Calculations on neutral Ni_Al (site 2 of 2) in Al₂NiPt in I4/mmm (32-atom cell) with r2SCAN yield a mean outward NN displacement Δr around the defect of -0.012 Å and a maximum displacement of a host atom from its unrelaxed position of 0.047 Å. With LDA, we obtain for neutral V_K in CoKO₂ in Cmme (32-atom cell) a mean outward NN displacement Δr around the defect of 0.071 Å and a maximum displacement of a host atom from its unrelaxed position of 0.121 Å. With PBEsol, we obtain for neutral V_Se in pyrite palladium diselenide (24-atom cell) a mean outward NN displacement Δr around the defect of -0.003 Å and a maximum displacement of a host atom from its unrelaxed position of 0.209 Å. With PBE, we obtain for neutral V_Co in Al₅Co in P2/m (under +2% of biaxial strain in the (001) plane ({111} on the underlying cubic axes), 24-atom cell) a mean outward NN displacement Δr around the defect of 0.051 Å and a maximum displacement of a host atom from its unrelaxed position of 0.170 Å. With rev-vdW-DF2, we obtain for neutral V_C (site 2 of 2) in graphite (carbon) in P6₃/mmc (36-atom cell) a mean outward NN displacement Δr around the defect of 0.043 Å and a maximum displacement of a host atom from its unrelaxed position of 0.043 Å. With PBE, we obtain for neutral V_Ge in Pb₃C₂Ge in P3m1 (24-atom cell) a mean outward NN displacement Δr around the defect of -0.345 Å and a maximum displacement of a host atom from its unrelaxed position of 0.711 Å. With r2SCAN, we obtain for neutral V_Ge in tantalum digermanide in P3₂12 (27-atom cell) a mean outward NN displacement Δr around the defect of -0.049 Å and a maximum displacement of a host atom from its unrelaxed position of 0.234 Å. With PBEsol, we obtain for neutral V_S (next to 3 Be and 1 Mg) in Zn₂BeMgS₄ in R3m (32-atom cell) a mean outward NN displacement Δr around the defect of -0.001 Å and a maximum displacement of a host atom from its unrelaxed position of 0.576 Å. With PBE, we obtain for a neutral Nb vacancy in Nb2VCN2 in I4/mmm (30-atom cell) a mean outward NN displacement Δr around the defect of 0.011 Å and a maximum displacement of a host atom from its unrelaxed position of 0.158 Å. With PBE, we obtain for neutral V_Al (next to 1 C and 3 N) in Al₆C₃N₂ in R3̄m (33-atom cell) a mean outward NN displacement Δr around the defect of 0.147 Å and a maximum displacement of a host atom from its unrelaxed position of 0.762 Å. Calculations on neutral V_Si (site 2 of 3) in Ge₂Si₃ in C2/m (30-atom cell) with PBEsol yield a mean outward NN displacement Δr around the defect of -0.530 Å and a maximum displacement of a host atom from its unrelaxed position of 2.002 Å. Calculations on neutral V_In in ScInN₂ in P3m1 (36-atom cell) with PBEsol yield a mean outward NN displacement Δr around the defect of 0.182 Å and a maximum displacement of a host atom from its unrelaxed position of 0.185 Å. With PBE, we obtain for neutral V_O (2-fold site) in zinc metasilicate in C2/m (30-atom cell) a mean outward NN displacement Δr around the defect of -0.073 Å and a maximum displacement of a host atom from its unrelaxed position of 0.080 Å. With rev-vdW-DF2, we obtain for neutral Te_Mo in 2H-molybdenum(IV) telluride in P6₃/mmc (under -2% of biaxial strain in the (0001) plane, 24-atom cell) a mean outward NN displacement Δr around the defect of 0.267 Å and a maximum displacement of a host atom from its unrelaxed position of 0.587 Å. With PBE, we obtain for neutral C_Si (next to 3 Si and 1 Sn) in Si₂CSn in R3m (28-atom cell) a mean outward NN displacement Δr around the defect of -0.276 Å and a maximum displacement of a host atom from its unrelaxed position of 0.297 Å. With PBE+D3(BJ), we obtain for neutral S_Mo (next to 6 S) in Mo₂W₂S₇Se in Pm (24-atom cell) a mean outward NN displacement Δr around the defect of 0.022 Å and a maximum displacement of a host atom from its unrelaxed position of 0.057 Å. With r2SCAN, we obtain for neutral V_Al in AlY₂Si₂ in C2/m (35-atom cell) a mean outward NN displacement Δr around the defect of -0.040 Å and a maximum displacement of a host atom from its unrelaxed position of 0.058 Å. Calculations on a neutral Si vacancy (next to 4 Si) in SnSi3 in Pmn21 (32-atom cell) with r2SCAN yield a mean outward NN displacement Δr around the defect of -0.594 Å and a maximum displacement of a host atom from its unrelaxed position of 2.248 Å. Calculations on neutral V_Se (site 1 of 2) in γ-gallium monoselenide (28-atom cell) with PBE+D3(BJ) yield a mean outward NN displacement Δr around the defect of -0.321 Å and a maximum displacement of a host atom from its unrelaxed position of 0.375 Å. Calculations on neutral V_Si (site 2 of 4) in NiPt₂CoSi₄ in Pm (32-atom cell) with r2SCAN yield a mean outward NN displacement Δr around the defect of 0.023 Å and a maximum displacement of a host atom from its unrelaxed position of 0.116 Å. Calculations on a neutral Co-on-Si antisite in CoZnSiO4 in Imma (28-atom cell) with PBEsol yield a mean outward NN displacement Δr around the defect of 0.096 Å and a maximum displacement of a host atom from its unrelaxed position of 0.136 Å. Calculations on neutral V_Mn in MnRb₂S₂ in Ibam (30-atom cell) with r2SCAN (remark: not the ground state) yield a mean outward NN displacement Δr around the defect of 0.312 Å and a maximum displacement of a host atom from its unrelaxed position of 0.586 Å. Calculations on neutral Se_Cu (site 1 of 3) in NiCuSe₂ in P3m1 (36-atom cell) with r2SCAN yield a mean outward NN displacement Δr around the defect of 0.130 Å and a maximum displacement of a host atom from its unrelaxed position of 0.412 Å. With r2SCAN, we obtain for a neutral Te vacancy (6-fold site) in SnGe2SeTe2 in P3m1 (24-atom cell) a mean outward NN displacement Δr around the defect of -0.083 Å and a maximum displacement of a host atom from its unrelaxed position of 0.553 Å. Calculations on neutral V_La in Al₂La₂I in P6₃/mmc (40-atom cell) with r2SCAN yield a mean outward NN displacement Δr around the defect of 0.015 Å and a maximum displacement of a host atom from its unrelaxed position of 0.037 Å. With PBE, we obtain for neutral Al_In in Al₃Ga₂InN₆ in P3m1 (48-atom cell) a mean outward NN displacement Δr around the defect of -0.195 Å and a maximum displacement of a host atom from its unrelaxed position of 0.246 Å. Calculations on a neutral Si vacancy in GeSiO4 in P21 (24-atom cell) with PBEsol yield a mean outward NN displacement Δr around the defect of -0.266 Å and a maximum displacement of a host atom from its unrelaxed position of 0.642 Å. Calculations on a neutral Fe vacancy (site 1 of 3) in MgHfRe2Fe2 in Pm (36-atom cell) with PBEsol yield a mean outward NN displacement Δr around the defect of -0.033 Å and a maximum displacement of a host atom from its unrelaxed position of 0.078 Å. With PBE, we obtain for neutral V_O (site 2 of 6) in Ti₂ZrPb₃O₉ in Pmm2 (30-atom cell) a mean outward NN displacement Δr around the defect of 0.094 Å and a maximum displacement of a host atom from its unrelaxed position of 0.296 Å. Calculations on a neutral Al vacancy in In2GaAlO6 in R3 (40-atom cell) with PBEsol yield a mean outward NN displacement Δr around the defect of 0.194 Å and a maximum displacement of a host atom from its unrelaxed position of 0.233 Å. Calculations on neutral Si_Ni (site 3 of 3) in Ni₃PdSi₄ in Pm (32-atom cell) with PBEsol yield a mean outward NN displacement Δr around the defect of 0.057 Å and a maximum displacement of a host atom from its unrelaxed position of 0.165 Å. With PBEsol, we obtain for a neutral Al-on-Ga antisite (site 4 of 4) in Ga2Al2P3As in Pm (32-atom cell) a mean outward NN displacement Δr around the defect of 0.003 Å and a maximum displacement of a host atom from its unrelaxed position of 0.011 Å.